Simulation summary

Task: estimate the DFT (PBEsol) result for a (110) slab of titanium tantalum niobium carbide TiTaNb2C4 (P4mm, no. 99) (slab thickness = 8.8 Å).
Answer: surface energy σ 1.7 J m⁻²

Q: What does r²SCAN+rVV10 give for antimony-site mercury in ScGeSbTe4 (R3m, no. 160) (1/4 substitution)?
A: The cell length a is 4.147 Å, the c lattice constant is 42.30 Å and the relative change in mean atomic volume is -0.462 %.

Q: What does DFT (PBEsol) give for the (001) surface of CoAs2 (P21/c) (10.6 Å film)?
A: The WF is 4.8 eV.

Q: What does DFT (PBE) give for the hafnium zirconium nitride HfZr4N5 (R-3m, no. 166)?
A: The cell length a is 3.241 Å and the c lattice constant is 39.72 Å.